DFT results

* rhombohedral AuInO₂ (R3̄m, #166): MACE-MPA-0 (machine-learned potential) bulk modulus 108 GPa
* monoclinic SnSi₂ (Cm, #8): HSEsol calculated band gap 0.5 eV
* trigonal ScCu₂InO₄ (P3̄m1, #164), +2% [11̄00] uniaxial strain: HSE06 calculated smallest direct gap 2.820 eV
* rhombohedral BiAlO₃ (R3m, #160): LDA mean electron mass 0.25 m_e